Relaxed structures from a DFT study of Al on Mg's site next to Ga on Mg's site in MgO (Fm-3m)

They can include metastable forms and reference structures, such as a clean host or a free molecule. Learned potentials proposed many of the starting structures, and made any amorphous part.

A periodic cell (AlGaMg78O80, charge +2), relaxed in HSE06:
160
Lattice="4.2019 8.4039 -8.4039 8.4039 8.4039 4.2019 8.4039 -8.4039 4.2019" pbc="T T T"
Ga 4.211 8.404 -8.396
Mg 4.202 6.285 -6.287
O 6.296 6.31 -6.314
Mg 6.32 8.404 -6.29
O 8.413 2.089 -4.206
Mg 10.487 2.119 -4.194
Mg 4.201 4.2 -4.2
O 6.302 4.204 -4.205
Mg 8.4 4.205 -4.201
O 10.514 4.182 -4.217
O 4.202 6.315 -4.209
Mg 6.304 6.3 -4.204
O 8.401 6.303 -4.206
Mg 10.503 6.31 -4.202
O 12.606 6.305 -4.201
O 6.289 8.404 -4.216
Mg 8.406 8.404 -4.207
O 10.498 8.404 -4.203
Mg 12.601 8.404 -4.202
O 8.401 10.505 -4.206
Mg 10.503 10.498 -4.202
O 12.606 10.503 -4.201
O 10.514 12.626 -4.217
O 12.588 0 -2.195
Mg 6.306 0 -2.1
O 8.422 0 -2.116
Mg 10.486 0 -2.065
O 2.086 2.084 -2.097
Mg 4.208 2.104 -2.104
O 6.305 2.101 -2.101
Mg 8.4 2.105 -2.097
O 10.51 2.084 -2.116
Mg 12.606 2.119 -2.085
O 14.7 2.095 -2.112
O 4.202 4.202 -2.098
Mg 6.303 4.202 -2.101
O 8.404 4.202 -2.103
Mg 10.502 4.205 -2.1
O 12.604 4.195 -2.113
Mg 14.708 4.204 -2.099
O 6.302 6.318 -2.09
Mg 8.405 6.3 -2.106
O 10.5 6.302 -2.103
Mg 12.601 6.305 -2.1
O 14.718 6.316 -2.099
Mg 16.798 6.294 -2.101
Mg 6.304 8.404 -2.127
O 8.386 8.404 -2.095
Mg 10.503 8.404 -2.106
O 12.598 8.404 -2.097
Mg 14.675 8.404 -2.1
Mg 8.405 10.508 -2.106
O 10.5 10.506 -2.103
Mg 12.601 10.503 -2.1
O 14.718 10.492 -2.1
Mg 16.798 10.514 -2.101
Mg 10.502 12.604 -2.1
O 12.604 12.613 -2.113
Mg 14.708 12.604 -2.099
O 18.971 8.404 -0.122
O 10.504 -4.201 0.001
Mg 6.308 -2.099 -0.001
O 8.408 -2.102 0.001
Mg 10.503 -2.103 0.006
O 2.008 0 -0.02
Mg 4.236 0 -0.002
O 6.312 0 -0.004
Mg 8.404 0 0.007
O 10.519 0 -0.001
Mg 12.604 0 0.03
Mg 2.118 2.119 -0.001
O 4.195 2.092 -0.002
Mg 6.308 2.1 0
O 8.408 2.102 0.001
Mg 10.503 2.104 0.007
O 12.606 2.089 -0.007
Mg 14.708 2.104 -0.002
Mg 4.203 4.203 -0.001
O 6.305 4.214 0.015
Mg 8.406 4.2 -0.003
O 10.504 4.201 0.001
Mg 12.605 4.204 0.002
O 14.706 4.2 -0.003
Mg 16.804 4.199 0.001
Mg 6.302 6.293 -0.009
O 8.399 6.315 0.009
Mg 10.507 6.299 -0.006
O 12.603 6.304 0
Mg 14.703 6.3 0.002
O 16.817 6.315 -0.004
Mg 18.89 6.285 0.008
Mg 8.415 8.404 -0.029
O 10.486 8.404 0.014
Mg 12.606 8.404 -0.003
O 14.715 8.404 -0.012
Mg 16.78 8.404 0.012
Mg 10.507 10.509 -0.006
O 12.603 10.504 0
Mg 14.703 10.508 0.002
Mg 6.302 -4.174 2.099
O 8.391 -4.222 2.112
Mg 10.507 -4.199 2.099
Mg 4.204 -2.1 2.101
O 6.303 -2.099 2.1
Mg 8.405 -2.094 2.102
O 10.506 -2.101 2.105
Mg 12.604 -2.104 2.105
O 4.191 0 2.084
Mg 6.307 0 2.102
O 8.41 0 2.104
Mg 10.503 0 2.109
O 12.622 0 2.119
Mg 4.204 2.1 2.101
O 6.303 2.099 2.1
Mg 8.405 2.094 2.102
O 10.506 2.102 2.105
Mg 12.604 2.105 2.105
O 14.706 2.086 2.112
O 4.215 4.213 2.1
Mg 6.302 4.175 2.099
O 8.391 4.222 2.112
Mg 10.507 4.199 2.099
O 12.606 4.202 2.104
Mg 14.707 4.202 2.101
O 16.808 4.202 2.099
Mg 8.412 6.285 2.083
O 10.49 6.32 2.105
Mg 12.611 6.3 2.098
O 14.709 6.303 2.101
Mg 16.804 6.299 2.105
O 18.914 6.32 2.086
O 6.309 6.447 2.107
Mg 10.54 8.404 2.08
O 12.603 8.404 2.108
O 8.282 8.404 2.163
O 8.397 -6.391 4.195
Mg 8.404 -4.174 4.203
O 10.495 -4.209 4.202
Mg 10.505 -2.099 4.202
O 12.612 -2.095 4.211
O 10.519 0 4.222
Mg 12.596 0 4.196
Mg 10.505 2.099 4.202
O 12.612 2.095 4.211
Mg 14.706 2.111 4.193
O 16.803 2.089 4.211
Mg 8.404 4.174 4.203
O 10.495 4.209 4.202
Mg 12.607 4.201 4.201
O 14.708 4.19 4.217
Mg 16.81 4.205 4.199
Mg 10.522 6.285 4.201
O 12.599 6.312 4.2
O 8.397 6.391 4.195
O 14.72 0 4.349
O 12.753 0 6.318
Al 14.69 0 6.286
O 14.713 1.957 6.309
Mg 16.816 2.119 6.284
O 12.619 4.191 6.302

A periodic cell (AlGaMg78O80), relaxed in HSE06:
160
Lattice="4.2019 8.4039 -8.4039 8.4039 8.4039 4.2019 8.4039 -8.4039 4.2019" pbc="T T T"
Al 4.221 8.404 -8.381
O 8.386 4.224 -6.303
Mg 4.202 6.296 -6.291
O 6.301 6.302 -6.301
Mg 8.399 6.303 -6.301
Mg 6.319 8.404 -6.285
Mg 8.399 10.505 -6.301
O 8.386 12.584 -6.303
O 12.62 1.983 -4.186
O 8.418 2.083 -4.204
Mg 10.508 2.102 -4.209
Mg 4.201 4.2 -4.201
O 6.303 4.192 -4.205
Mg 8.41 4.2 -4.206
O 10.518 4.216 -4.18
O 4.203 6.31 -4.213
Mg 6.307 6.287 -4.207
O 8.407 6.304 -4.207
Mg 10.505 6.309 -4.194
O 12.601 6.308 -4.202
O 6.3 8.404 -4.22
Mg 8.416 8.404 -4.207
O 10.508 8.404 -4.209
O 8.407 10.504 -4.207
Mg 10.505 10.499 -4.194
O 12.601 10.5 -4.202
O 10.518 12.592 -4.18
O 12.62 14.824 -4.186
O 12.648 0 -2.183
Mg 6.301 8.404 -2.168
O 8.406 0 -2.109
Mg 10.501 0 -2.051
O 2.115 2.113 -2.091
Mg 4.205 2.11 -2.102
O 6.303 2.096 -2.107
Mg 8.409 2.1 -2.102
O 10.509 2.113 -2.085
Mg 12.606 2.108 -2.089
O 14.705 2.102 -2.099
O 4.202 4.204 -2.102
Mg 6.306 4.198 -2.106
O 8.406 4.201 -2.102
Mg 10.501 4.204 -2.096
O 12.602 4.19 -2.109
Mg 14.705 4.203 -2.101
O 6.305 6.281 -2.128
Mg 8.399 6.304 -2.106
O 10.501 6.305 -2.093
Mg 12.596 6.296 -2.099
O 14.678 6.282 -2.102
O 8.423 8.404 -2.13
Mg 10.501 8.404 -2.1
O 12.585 8.404 -2.1
Mg 14.635 8.404 -2.109
O 16.589 8.404 -2.103
Mg 8.399 10.504 -2.106
O 10.501 10.503 -2.093
Mg 12.596 10.512 -2.099
O 14.678 10.526 -2.102
Mg 10.5 12.604 -2.096
O 12.602 12.618 -2.109
Mg 14.705 12.605 -2.101
Mg 6.307 -2.096 -0.01
O 8.406 -2.096 0
Mg 10.504 -2.111 0.004
O 2.017 0 0.047
Mg 4.217 0 0.009
O 6.304 0 -0.004
Mg 8.401 0 -0.002
O 10.514 0 -0.007
Mg 12.607 0 0.007
Mg 2.112 2.109 0.003
O 4.196 2.087 0.001
Mg 6.307 2.096 -0.01
O 8.406 2.097 0
Mg 10.504 2.111 0.004
O 12.607 2.095 -0.011
Mg 14.711 2.117 -0.005
Mg 4.206 4.202 0.003
O 6.304 4.176 -0.02
Mg 8.399 4.201 0.005
O 10.503 4.206 0.003
Mg 12.604 4.205 0.001
O 14.707 4.212 -0.003
Mg 16.814 4.204 -0.005
Mg 6.299 6.302 0
O 8.401 6.32 0.015
Mg 10.501 6.305 0.009
O 12.598 6.303 0.002
Mg 14.7 6.308 -0.007
O 16.822 6.322 -0.002
Mg 18.912 6.302 -0.007
Mg 8.382 8.404 -0.029
O 10.494 8.404 0.009
Mg 12.596 8.404 0.004
O 14.673 8.404 0.019
Mg 16.776 8.404 -0.022
Mg 10.501 10.503 0.009
O 12.598 10.505 0.002
Mg 14.7 10.501 -0.007
O 10.503 12.602 0.003
O 19.111 8.404 0.189
O 8.425 -4.187 2.115
Mg 10.509 -4.2 2.103
Mg 6.303 -4.142 2.1
O 6.304 -2.087 2.099
Mg 8.414 -2.094 2.1
O 10.509 -2.101 2.098
Mg 12.611 -2.099 2.1
O 4.2 0 2.095
Mg 6.308 0 2.098
O 8.404 0 2.09
Mg 10.506 0 2.098
O 12.587 0 2.074
O 6.304 2.088 2.099
Mg 8.414 2.095 2.1
O 10.509 2.101 2.098
Mg 12.611 2.099 2.1
O 14.709 2.123 2.074
Mg 6.303 4.142 2.1
O 8.426 4.187 2.115
Mg 10.509 4.2 2.103
O 12.606 4.2 2.1
Mg 14.709 4.207 2.096
O 16.81 4.203 2.1
O 6.312 6.101 2.109
Mg 8.396 6.301 2.105
O 10.519 6.291 2.111
Mg 12.609 6.294 2.1
O 14.707 6.309 2.095
Mg 16.813 6.304 2.1
O 18.913 6.291 2.117
Mg 10.552 8.404 2.106
O 12.599 8.404 2.121
Mg 14.705 8.404 2.097
O 8.588 8.404 2.304
O 14.705 0 3.989
Mg 8.402 -4.18 4.201
O 10.494 -4.211 4.203
Mg 10.502 -2.096 4.205
O 12.603 -2.104 4.201
Mg 8.397 0 4.192
O 10.477 0 4.177
Mg 12.599 0 4.196
Mg 10.502 2.096 4.205
O 12.604 2.104 4.201
Mg 14.703 2.102 4.202
O 16.805 2.084 4.217
Mg 8.402 4.181 4.201
O 10.494 4.211 4.203
Mg 12.61 4.203 4.205
O 14.708 4.228 4.182
Mg 16.803 4.203 4.207
Mg 10.516 6.296 4.205
O 12.6 6.317 4.203
Mg 12.606 -2.1 6.298
Ga 14.671 0 6.27
Mg 12.606 2.1 6.298
Mg 16.8 2.103 6.307
O 14.716 2.303 6.311

A periodic cell (AlGaMg78O80, charge +2), relaxed in DD-r2SCAN (33.3% exact exchange):
160
Lattice="4.1658 8.3316 -8.3316 8.3316 8.3316 4.1658 8.3316 -8.3316 4.1658" pbc="T T T"
Ga 4.174 8.332 -8.322
O 6.24 6.256 -6.258
Mg 4.165 6.23 -6.231
Mg 6.264 8.332 -6.234
O 8.34 2.071 -4.169
Mg 10.395 2.102 -4.156
O 10.422 4.146 -4.179
Mg 4.164 4.164 -4.163
O 6.247 4.168 -4.167
Mg 8.326 4.169 -4.163
Mg 12.497 4.191 -4.164
Mg 6.249 6.246 -4.166
O 8.328 6.248 -4.168
O 12.496 6.25 -4.164
O 4.165 6.261 -4.172
Mg 10.412 6.255 -4.166
O 6.234 8.332 -4.178
Mg 8.332 8.332 -4.169
O 10.407 8.332 -4.166
Mg 12.492 8.332 -4.165
O 8.328 10.415 -4.168
Mg 10.412 10.408 -4.166
O 12.496 10.413 -4.164
O 10.422 12.517 -4.179
Mg 12.497 12.473 -4.164
O 12.479 0 -2.176
Mg 6.25 0 -2.081
O 8.348 0 -2.097
O 2.067 2.066 -2.077
Mg 4.17 2.086 -2.085
O 6.25 2.083 -2.082
Mg 8.326 2.087 -2.078
O 10.419 2.066 -2.097
Mg 12.497 2.101 -2.065
O 14.572 2.076 -2.092
O 4.164 4.166 -2.079
Mg 6.248 4.166 -2.082
O 8.331 4.166 -2.083
Mg 10.41 4.169 -2.081
O 12.495 4.159 -2.094
Mg 14.58 4.168 -2.08
Mg 8.331 6.246 -2.087
O 10.409 6.247 -2.084
Mg 16.652 6.239 -2.082
O 6.247 6.263 -2.071
Mg 12.492 6.251 -2.082
O 14.59 6.261 -2.081
Mg 6.248 8.332 -2.105
O 8.313 8.332 -2.076
Mg 10.412 8.332 -2.087
O 12.489 8.332 -2.079
Mg 14.551 8.332 -2.081
Mg 8.331 10.417 -2.087
O 10.409 10.416 -2.084
Mg 12.492 10.412 -2.082
O 14.59 10.402 -2.081
Mg 16.652 10.425 -2.082
Mg 10.41 12.495 -2.081
O 12.495 12.505 -2.094
Mg 14.58 12.495 -2.08
Mg 10.394 0 -2.048
O 18.809 8.332 -0.117
O 10.412 -4.165 0.002
Mg 6.252 -2.081 0.001
O 8.334 -2.084 0.001
Mg 10.411 -2.085 0.007
O 1.988 0 -0.019
Mg 4.195 0 -0.001
O 6.255 0 -0.002
Mg 8.33 0 0.008
O 10.427 0 -0.001
Mg 12.495 0 0.028
Mg 2.099 2.101 0
O 4.157 2.074 -0.001
Mg 6.252 2.082 0.001
O 8.334 2.084 0.001
Mg 10.411 2.085 0.007
O 12.496 2.071 -0.006
Mg 14.58 2.086 0
Mg 4.165 4.167 -0.001
O 6.249 4.177 0.015
Mg 8.332 4.163 -0.002
O 10.412 4.165 0.002
Mg 12.496 4.168 0.003
O 14.579 4.164 -0.002
Mg 16.658 4.163 0.002
Mg 6.247 6.239 -0.009
Mg 10.416 6.244 -0.005
O 12.494 6.25 0.001
Mg 14.576 6.245 0.003
Mg 18.727 6.23 0.01
O 8.325 6.261 0.01
O 16.672 6.261 -0.004
Mg 8.342 8.332 -0.027
O 10.396 8.332 0.015
Mg 12.497 8.332 -0.002
O 14.587 8.332 -0.01
Mg 16.635 8.332 0.013
Mg 10.416 10.419 -0.005
O 12.494 10.413 0.001
Mg 14.575 10.418 0.003
O 8.318 -4.185 2.094
Mg 10.416 -4.163 2.082
Mg 6.246 -4.141 2.082
Mg 4.167 -2.082 2.084
O 6.248 -2.082 2.083
Mg 8.331 -2.077 2.085
O 10.415 -2.083 2.088
Mg 12.494 -2.086 2.087
O 4.154 0 2.068
Mg 6.251 0 2.085
O 8.336 0 2.087
Mg 10.412 0 2.091
O 12.512 0 2.101
Mg 4.167 2.082 2.084
O 6.247 2.082 2.083
Mg 8.331 2.077 2.084
O 10.415 2.084 2.088
Mg 12.494 2.086 2.087
O 14.578 2.068 2.095
Mg 6.246 4.141 2.082
O 4.177 4.177 2.083
O 8.318 4.186 2.094
Mg 10.415 4.163 2.082
O 12.496 4.166 2.087
Mg 14.579 4.166 2.083
O 16.663 4.166 2.082
Mg 8.339 6.23 2.065
Mg 12.501 6.246 2.081
O 14.581 6.249 2.084
Mg 16.658 6.245 2.088
O 10.398 6.265 2.088
O 18.751 6.266 2.069
O 6.254 6.389 2.09
O 8.212 8.332 2.147
Mg 10.446 8.332 2.063
O 12.493 8.332 2.09
O 8.324 -6.338 4.16
O 10.404 -4.173 4.167
Mg 10.413 -2.081 4.167
O 12.503 -2.077 4.176
O 10.427 0 4.185
Mg 12.486 0 4.16
Mg 10.413 2.082 4.167
O 12.503 2.077 4.176
Mg 14.578 2.093 4.157
O 16.657 2.071 4.176
O 10.404 4.173 4.167
Mg 12.497 4.165 4.165
O 14.581 4.154 4.181
Mg 16.664 4.169 4.163
Mg 10.431 6.231 4.166
O 8.324 6.338 4.16
O 12.489 6.257 4.165
O 14.592 0 4.311
Al 14.562 0 6.233
Mg 16.671 2.102 6.231
O 12.509 4.155 6.249
O 12.64 0 6.264
O 14.585 1.942 6.256

A periodic cell (AlGaMg78O80), relaxed in DD-r2SCAN (33.3% exact exchange):
160
Lattice="4.1658 8.3316 -8.3316 8.3316 8.3316 4.1658 8.3316 -8.3316 4.1658" pbc="T T T"
Al 4.184 8.332 -8.308
O 8.313 4.188 -6.248
Mg 4.165 6.241 -6.235
O 6.247 6.249 -6.246
Mg 8.327 6.25 -6.245
Mg 6.265 8.332 -6.229
Mg 8.327 10.414 -6.245
O 8.313 12.475 -6.248
O 8.346 2.065 -4.168
Mg 10.417 2.084 -4.172
O 2.081 4.161 -4.162
Mg 4.165 4.163 -4.163
O 6.249 4.157 -4.168
Mg 8.338 4.164 -4.169
Mg 12.495 4.184 -4.165
Mg 6.253 6.234 -4.169
O 8.335 6.25 -4.169
O 4.167 6.255 -4.174
Mg 10.414 6.254 -4.156
O 12.492 6.253 -4.165
O 6.247 8.332 -4.182
Mg 8.342 8.332 -4.169
O 10.416 8.332 -4.17
O 8.335 10.414 -4.169
Mg 10.414 10.409 -4.156
O 12.492 10.41 -4.165
Mg 12.495 12.479 -4.165
O 12.512 1.969 -4.149
O 10.427 4.179 -4.143
O 10.427 12.484 -4.143
O 12.512 14.695 -4.149
O 12.54 0 -2.159
O 8.334 0 -2.089
O 2.097 2.094 -2.072
Mg 4.169 2.091 -2.083
O 6.25 2.077 -2.088
Mg 8.337 2.081 -2.083
O 10.419 2.095 -2.065
Mg 12.497 2.09 -2.069
O 14.578 2.083 -2.08
O 4.166 4.167 -2.083
Mg 6.251 4.161 -2.087
O 8.333 4.165 -2.082
Mg 10.41 4.167 -2.076
O 12.494 4.154 -2.09
Mg 14.578 4.167 -2.081
O 6.25 6.227 -2.108
Mg 8.326 6.25 -2.085
Mg 12.486 6.242 -2.08
O 14.551 6.227 -2.083
O 10.41 6.25 -2.074
Mg 6.246 8.332 -2.147
O 8.349 8.332 -2.108
Mg 10.41 8.332 -2.08
O 12.475 8.332 -2.081
Mg 14.506 8.332 -2.09
O 16.44 8.332 -2.09
Mg 8.326 10.414 -2.085
O 10.41 10.413 -2.074
Mg 12.486 10.422 -2.08
O 14.551 10.436 -2.083
Mg 10.41 12.496 -2.076
O 12.494 12.509 -2.09
Mg 14.578 12.497 -2.081
Mg 10.411 0 -2.029
Mg 6.252 -2.077 -0.009
O 8.334 -2.078 0.001
Mg 10.414 -2.093 0.006
O 2.001 0 0.047
Mg 4.179 0 0.01
O 6.249 0 -0.003
Mg 8.329 0 0
O 10.423 0 -0.004
Mg 12.5 0 0.007
Mg 2.095 2.091 0.004
O 4.16 2.069 0.002
Mg 6.252 2.077 -0.009
O 8.334 2.078 0.001
Mg 10.414 2.093 0.006
O 12.499 2.077 -0.009
Mg 14.585 2.098 -0.003
O 6.25 4.139 -0.019
Mg 4.169 4.165 0.004
Mg 8.327 4.164 0.006
O 10.413 4.17 0.004
Mg 12.496 4.169 0.002
O 14.58 4.175 -0.002
Mg 16.67 4.168 -0.003
Mg 6.244 6.245 0
O 12.489 6.249 0.003
Mg 18.749 6.248 -0.006
O 8.328 6.265 0.016
Mg 10.411 6.25 0.01
Mg 14.574 6.254 -0.007
O 16.678 6.267 -0.002
Mg 8.311 8.332 -0.022
O 10.405 8.332 0.01
Mg 12.487 8.332 0.005
O 14.548 8.332 0.018
Mg 16.636 8.332 -0.022
Mg 10.411 10.413 0.01
O 12.489 10.415 0.003
Mg 14.574 10.409 -0.007
O 18.947 8.332 0.197
O 8.353 -4.151 2.097
Mg 10.419 -4.164 2.086
Mg 6.248 -4.104 2.082
O 6.249 -2.068 2.082
Mg 8.341 -2.076 2.084
O 10.419 -2.083 2.082
Mg 12.503 -2.081 2.083
O 4.164 0 2.078
Mg 6.253 0 2.082
O 8.33 0 2.073
Mg 10.414 0 2.08
O 12.479 0 2.057
O 6.249 2.069 2.082
Mg 8.341 2.076 2.084
O 10.419 2.083 2.082
Mg 12.503 2.081 2.083
O 14.582 2.105 2.058
Mg 6.248 4.104 2.082
O 8.353 4.151 2.097
Mg 10.419 4.164 2.086
O 12.497 4.165 2.083
Mg 14.583 4.171 2.079
O 16.665 4.167 2.083
O 6.258 6.044 2.089
Mg 8.324 6.246 2.088
O 10.429 6.237 2.094
Mg 12.501 6.24 2.083
O 18.751 6.237 2.101
O 14.581 6.254 2.077
Mg 16.669 6.25 2.083
Mg 10.463 8.332 2.089
O 12.491 8.332 2.103
Mg 14.579 8.332 2.079
O 8.517 8.332 2.282
O 14.576 0 3.958
O 10.385 0 4.141
O 14.581 4.193 4.147
O 10.404 -4.175 4.168
Mg 10.411 -2.078 4.17
O 12.494 -2.087 4.165
Mg 8.324 0 4.157
Mg 12.486 0 4.159
Mg 10.411 2.078 4.17
O 12.494 2.087 4.165
Mg 14.576 2.087 4.166
O 16.66 2.067 4.182
O 10.404 4.175 4.168
Mg 12.501 4.167 4.17
Mg 16.659 4.167 4.172
Mg 10.426 6.241 4.17
O 12.492 6.263 4.168
Mg 12.496 -2.083 6.244
Ga 14.538 0 6.211
Mg 12.496 2.083 6.244
Mg 16.655 2.086 6.254
O 14.589 2.288 6.255

A periodic cell (AlGaMg78O80, charge +2), relaxed in r2SCAN:
160
Lattice="4.2038 8.4076 -8.4076 8.4076 8.4076 4.2038 8.4076 -8.4076 4.2038" pbc="T T T"
Ga 4.213 8.408 -8.397
Mg 4.203 6.287 -6.288
O 6.298 6.312 -6.315
Mg 6.322 8.408 -6.291
O 8.416 2.09 -4.207
Mg 10.49 2.12 -4.194
Mg 4.202 4.202 -4.201
O 6.304 4.206 -4.206
Mg 8.402 4.207 -4.202
O 10.517 4.184 -4.217
Mg 12.611 4.231 -4.202
O 4.203 6.318 -4.21
Mg 6.306 6.303 -4.204
O 8.404 6.305 -4.207
Mg 10.506 6.312 -4.204
O 12.61 6.307 -4.202
O 6.291 8.408 -4.216
Mg 8.408 8.408 -4.207
O 10.502 8.408 -4.204
Mg 12.606 8.408 -4.203
O 8.404 10.51 -4.206
Mg 10.506 10.503 -4.204
O 12.61 10.508 -4.202
O 10.517 12.631 -4.217
Mg 12.611 12.585 -4.202
O 12.593 0 -2.191
Mg 6.307 0 -2.1
O 8.424 0 -2.116
Mg 10.489 0 -2.067
O 2.086 2.085 -2.096
Mg 4.208 2.105 -2.104
O 6.307 2.102 -2.101
Mg 8.402 2.106 -2.097
O 10.514 2.085 -2.116
Mg 12.611 2.121 -2.084
O 14.705 2.095 -2.111
O 4.202 4.204 -2.098
Mg 6.305 4.204 -2.101
O 8.407 4.204 -2.103
Mg 10.505 4.206 -2.1
O 12.609 4.197 -2.113
Mg 14.713 4.206 -2.099
O 6.304 6.321 -2.09
Mg 8.407 6.303 -2.106
O 10.504 6.305 -2.103
Mg 12.606 6.308 -2.101
O 14.723 6.318 -2.1
Mg 16.804 6.296 -2.101
Mg 6.305 8.408 -2.125
O 8.389 8.408 -2.095
Mg 10.507 8.408 -2.107
O 12.603 8.408 -2.098
Mg 14.683 8.408 -2.1
Mg 8.407 10.512 -2.106
O 10.504 10.511 -2.103
Mg 12.606 10.507 -2.101
O 14.723 10.497 -2.1
Mg 16.804 10.52 -2.101
Mg 10.505 12.609 -2.1
O 12.609 12.618 -2.113
Mg 14.713 12.609 -2.099
O 18.977 8.408 -0.119
O 10.507 -4.203 0.002
Mg 6.309 -2.1 0.001
O 8.41 -2.103 0.001
Mg 10.507 -2.104 0.007
O 2.011 0 -0.018
Mg 4.236 0 -0.001
O 6.313 0 -0.003
Mg 8.406 0 0.008
O 10.522 0 0
Mg 12.609 0 0.03
Mg 2.118 2.12 0
O 4.196 2.093 -0.001
Mg 6.309 2.101 0.001
O 8.41 2.103 0.001
Mg 10.507 2.104 0.007
O 12.61 2.09 -0.006
Mg 14.713 2.105 0
Mg 4.204 4.205 -0.001
O 6.306 4.215 0.016
Mg 8.409 4.201 -0.003
O 10.507 4.203 0.002
Mg 12.61 4.206 0.003
O 14.711 4.202 -0.002
Mg 16.81 4.201 0.002
Mg 6.304 6.295 -0.009
O 8.401 6.318 0.01
Mg 10.511 6.301 -0.005
O 12.608 6.307 0.001
Mg 14.708 6.302 0.003
O 16.823 6.318 -0.004
Mg 18.898 6.288 0.01
Mg 8.418 8.408 -0.029
O 10.49 8.408 0.015
Mg 12.61 8.408 -0.002
O 14.72 8.408 -0.01
Mg 16.785 8.408 0.014
Mg 10.511 10.514 -0.005
O 12.608 10.508 0.001
Mg 14.708 10.513 0.003
Mg 6.303 -4.178 2.101
O 8.394 -4.223 2.113
Mg 10.51 -4.201 2.101
Mg 4.205 -2.101 2.103
O 6.305 -2.1 2.102
Mg 8.408 -2.095 2.103
O 10.51 -2.102 2.107
Mg 12.608 -2.105 2.107
O 4.192 0 2.087
Mg 6.309 0 2.104
O 8.412 0 2.106
Mg 10.506 0 2.11
O 12.626 0 2.121
Mg 4.205 2.101 2.103
O 6.305 2.1 2.102
Mg 8.408 2.096 2.103
O 10.51 2.102 2.107
Mg 12.608 2.105 2.107
O 14.711 2.087 2.114
O 4.215 4.215 2.102
Mg 6.303 4.178 2.101
O 8.394 4.224 2.113
Mg 10.51 4.201 2.101
O 12.61 4.204 2.106
Mg 14.712 4.204 2.102
O 16.815 4.204 2.101
Mg 8.415 6.288 2.084
O 10.493 6.323 2.107
Mg 12.616 6.303 2.1
O 14.714 6.306 2.103
Mg 16.81 6.302 2.107
O 18.922 6.323 2.088
O 6.311 6.448 2.109
Mg 10.542 8.408 2.082
O 12.607 8.408 2.11
O 8.286 8.408 2.163
O 8.4 -6.391 4.198
O 10.499 -4.211 4.205
Mg 10.508 -2.1 4.205
O 12.617 -2.096 4.214
O 10.522 0 4.224
Mg 12.6 0 4.198
Mg 10.508 2.1 4.205
O 12.617 2.096 4.214
Mg 14.711 2.113 4.195
O 16.809 2.09 4.214
O 10.499 4.211 4.205
Mg 12.611 4.203 4.203
O 14.714 4.192 4.219
Mg 16.816 4.206 4.201
Mg 10.526 6.288 4.204
O 12.603 6.315 4.203
O 8.4 6.391 4.198
O 14.725 0 4.35
O 12.755 0 6.322
Al 14.694 0 6.289
O 14.718 1.96 6.313
Mg 16.823 2.12 6.288
O 12.623 4.193 6.306
